Within HISS, the (010) face of Ba3 Ge4 (space group #71) (7.5 Å slab) is found to have a N(E) within ~0.2 eV of EF of 0.411 states/eV per atom.
The (010) face of Ru6 V5 Zn1 (space group #65) (12.6 Å slab) was studied in HISS, where its N(E) within ~0.2 eV of EF equals 0.516 states/eV per atom.
The (010) surface of Ga3NAsSb (space group Imm2) (5.9 Å film) was studied in HSE06 hybrid DFT (remark: doubtful: the k-mesh, or the interpolation on it, may be too coarse), where its N(E) within ~0.2 eV of EF equals 0.148 states/eV per atom.
The (10-10) face of Ag6 Ca1 Y2 (space group #191) (7.0 Å slab) was studied in DFT-LDA, where its N(E) within ~0.2 eV of EF equals 0.558 states/eV per atom.
Within r2SCAN+SOC, the (101) surface of LaY4Ag (space group P4/mmm) (10.4 Å film) is found to have a N(E) within ~0.2 eV of EF of 1.437 states/eV per atom.
Within HSE06 hybrid DFT, the (001) face of Au6 Hf2 Ru1 (space group #12) (18.5 Å slab) is found to have a N(E) within ~0.2 eV of EF of 0.245 states/eV per atom.
The (0001) surface of Mn3Ga4 (space group R-3m) (6.5 Å film) was studied in HSE06 hybrid DFT, where its N(E) within ~0.2 eV of EF equals 0.238 states/eV per atom, its spin polarization around the Fermi energy equals 11.03 % and its maximum local spin moment equals 3.933 μ_B.
Within HSE06 hybrid DFT, a thin film exposing the (10-11) face of Al1 Fe3 Ge1 (about 8 Å thick, orientation given in the ordered crystal's axes, with indium in place of the outermost aluminum) is found to have a N(E) within ~0.2 eV of EF of 0.434 states/eV per atom, a spin polarization around the Fermi energy of -8.13 % and a maximum local spin moment of 2.886 μ_B.
Within AM05, the (010) face of Co2 La2 Mg1 (space group #71) (5.7 Å slab) is found to have a N(E) within ~0.2 eV of EF of 0.806 states/eV per atom.
Within HSE06 hybrid DFT, the (110) surface of Ir2ZnGa (space group P4/mmm) (12.7 Å film) (remark: doubtful) is found to have a N(E) within ~0.2 eV of EF of 0.324 states/eV per atom.
Within DFT (PBEsol), a thin film exposing the (001) face of Ni4 S1 (roughly 10 Å in thickness, outermost Ni sites occupied by Pd) is found to have a N(E) within ~0.2 eV of EF of 0.805 states/eV per atom.
A thin film exposing the (110) face of Co1 Mn2 Zn1 (roughly 8 Å in thickness, outermost Zn sites occupied by Hg) was studied in HSE12s, where its N(E) within ~0.2 eV of EF equals 0.320 states/eV per atom, its spin polarization around the Fermi energy equals -5.08 % and its maximum local spin moment equals 4.299 μ_B.
Within N12, the (100) face of La1 Mg2 Pt2 (space group #139) (4.1 Å slab) (remark: doubtful) is found to have a N(E) within ~0.2 eV of EF of 0.582 states/eV per atom.
Within MS0, a thin film exposing the (101) face of Si1 W1 (film thickness ~11 Å) is found to have a N(E) within ~0.2 eV of EF of 0.334 states/eV per atom.
Within HSE12s, the (001) face of Ir1 Si1 Ta1 (space group #62) (3.6 Å slab) is found to have a N(E) within ~0.2 eV of EF of 0.793 states/eV per atom.
Within r2SCAN meta-GGA, Zr2CoSi2 (space group C2/m) is found to have a N(E) within ~0.2 eV of EF of 0.669 states/eV per atom.
The (110) surface of NbFeIrAl (space group F-43m) (4.3 Å film) was studied in r2SCAN meta-GGA, where its N(E) within ~0.2 eV of EF equals 0.675 states/eV per atom, its spin polarization around the Fermi energy equals 31.26 % and its maximum local spin moment equals 2.635 μ_B.
Within HSE06 hybrid DFT, Ba3 Ca1 Mg2 (space group #123) is found to have a N(E) within ~0.2 eV of EF of 0.911 states/eV per atom.
Within DFT (PBEsol), the (10-10) surface of BaPdAg2In4 (space group R-3m) (5.4 Å film) is found to have a N(E) within ~0.2 eV of EF of 0.469 states/eV per atom.
Al5 Ir1 Ni2 Rh2 (space group #160) was studied in HSE12s, where its N(E) within ~0.2 eV of EF equals 0.319 states/eV per atom.
Within WC, Ni2 W1 (space group #71) is found to have a N(E) within ~0.2 eV of EF of 0.604 states/eV per atom and a Fermi velocity averaged over the Fermi surface of 4.137 10⁵ m/s.
Within r2SCAN meta-GGA, the (100) face of Pt1 Ti1 (space group #62) (10.1 Å slab) is found to have a N(E) within ~0.2 eV of EF of 0.899 states/eV per atom.
Within r2SCAN meta-GGA, the (001) face of B1 La1 N1 Rh1 (space group #129) (7.5 Å slab) is found to have a N(E) within ~0.2 eV of EF of 0.300 states/eV per atom.
Within r2SCAN+rVV10, the (100) face of Ni3 Sn1 (space group #139) (7.5 Å slab) is found to have a N(E) within ~0.2 eV of EF of 1.156 states/eV per atom.